First-principles data

## tetragonal Re₄YSi₂ (space group P4₂/mnm, No. 136)
r2SCAN results
atomic volume: 16.0 Å³/atom

## tetragonal PtLaMg (space group P4/nmm, No. 129)
PBEsol results
lowest zone-center optical phonon frequency (negative if imaginary): 60.31 cm^-1

## rhombohedral Au₆MgBa₂Si (space group R-3m, No. 166), (11-20) face, t_film = 6.7 Å
HSE06 results
remark: doubtful: it includes the strain energy of another functional's geometry
surface energy γ: 0.52 J m⁻²

## triclinic In₄Cu₃AgTe₈ (space group P1, No. 1)
BEEF-vdW results
computed ε(lowest unoccupied) − ε(highest occupied): 0.000 eV

## monoclinic Al₃Cu₈Ni (space group C2, No. 5), Au dopant on a Cu site (Au_Cu) (site 5 of 5), 1 in every 32 substituted
r2SCAN results
cell parameter a: 5.181 angstrom
cell parameter along the b axis: 5.176 angstrom
length of lattice vector c: 11.10 angstrom
average bond length at the dopant site (12 nearest neighbors): 2.648 angstrom
per-atom volume change ΔV/V_0: 1.173 %

## tetragonal LiNaK₂Te₂ (space group P-4m2, No. 115), neutral Te monovacancy (V_Te), supercell size: 24 atoms
HSE06 results
computed largest spacing between adjacent energy levels near the Fermi level: 1.516 eV
computed ε(lowest unoccupied) − ε(highest occupied): 1.035 eV

## trigonal Pt₂Nb₂S₇Br (space group P3m1, No. 156), mid pair
HISS results
remark: doubtful: the average over energy may be far from the value at the Fermi level itself, and can even change the other way
average DOS within approximately ±0.4 eV of the Fermi level: 0.278 states/eV per atom

## zircon-type yttrium vanadate, Pt dopant on a vanadium site (Pt_V), x_Pt = 16.7%
PBEsol results
net μ_spin per cell: 1.002 μB
largest atomic spin magnetic moment: 0.434 μB

## GdNiSb (space group F-43m), Hf substituting for Gd, 1 in 8
HSE06 results
computed largest spacing between adjacent energy levels near the Fermi level: 0.228 eV
computed ε(lowest unoccupied) − ε(highest occupied): 0.000 eV
largest atomic spin magnetic moment: 6.921 μB

## orthorhombic Ir₃MnLa₂Si₄ (space group C222, No. 21), Al dopant on a Si site (Al_Si) (site 3 of 3), 1 in every 12 substituted
PBEsol results
cell parameter a: 5.892 angstrom
cell parameter along the b axis: 5.892 angstrom
length of lattice vector c: 10.00 angstrom
average bond length at the dopant site (5 nearest neighbors): 2.529 angstrom
per-atom volume change ΔV/V_0: 0.905 %

## orthorhombic Pd₂SrSb (space group Pnma, No. 62)
PET-MAD-S 1.6 (machine-learned potential) results
atomic volume: 22.5 Å³/atom

## trigonal Mo₂FeKO₈ (space group P-3m1, No. 164), (10-10) face, t_film = 14.8 Å
LDA+U results
total magnetic moment per atom: 0.42 μB per atom

## CaPd2Zn2 (space group P4/mbm), Pt substituting for Pd, 1 in 12
HSE06 results
substitution energy: -0.36 eV

## InAl3Sb4 (space group Cm), (010) surface, 11.1 Å film
PBEsol results
CBM depth below vacuum: 4.30 eV

## tetragonal MoGeO₄ (space group I4₁md, No. 109), (110) face, t_film = 4.5 Å
r2SCAN results
average distance from each atom to its closest neighbor: 1.810 angstrom
slab thickness d between the centres of the outermost atoms: 4.904 angstrom
shortest interatomic distance: 1.700 angstrom

## orthorhombic PdRh₄ (space group Immm, No. 71), (001) face, t_film = 13.5 Å
r2SCAN results
surface energy γ: 2.60 J m⁻²

## A15 triniobium aluminide, Lu dopant on a Nb site (Lu_Nb), x_Lu = 16.7%
HISS+SOC results
average DOS within approximately ±0.4 eV of the Fermi level: 0.794 states/eV per atom

## palmierite-type Nb₂Ba₃O₈, Hf dopant on a Nb site (Hf_Nb), 1 in every 4 substituted
HSE06 results
computed largest spacing between adjacent energy levels near the Fermi level: 5.050 eV
net μ_spin per cell: 1 μB
largest atomic spin magnetic moment: 0.230 μB

## monoclinic Bi₂Sr₂O₅ (space group P2₁/m, No. 11), Ge dopant on a Bi site (Ge_Bi) (site 2 of 2), 1 in every 8 substituted
r2SCAN+D3(BJ)-ATM results
remark: doubtful: it includes the strain energy of another functional's geometry
substitution energy: -0.50 eV

## hexagonal Pt₂SrSi (space group P6₂22, No. 180), (11-20) face, t_film = 7.2 Å
HSE12s results
work function Φ: 3.70 eV

## thortveitite-type dicalcium diarsenate (space group C2/m, No. 12), (110) face, t_film = 11.1 Å
PBEsol+D3(BJ) results
remark: doubtful: the cells may differ in a second way, such as a distortion that only some of them made, so their differences needn't come from the stated change
CBM depth below vacuum: 2.67 eV

## CuNb₂C MAX phase, neutral Cu monovacancy (V_Cu), 32-atom cell, μ_i = μ_i(pure element)
PBEsol results
formation energy: 1.29 eV

## hexagonal InNi₆Sb (space group P-6m2, No. 187), neutral In-on-Ni antisite defect (In_Ni) (site 2 of 2), supercell size: 24 atoms
r2SCAN results
avg. 1NN radial relaxation around the defect (+ outward, − inward): 0.067 angstrom
greatest distance moved by any host atom: 0.205 angstrom

## monoclinic Zn₃Cd₃S₂Se₄ (space group Pm, No. 6)
PBEsol results
hole eff. mass (directional harmonic avg.): 0.254 m₀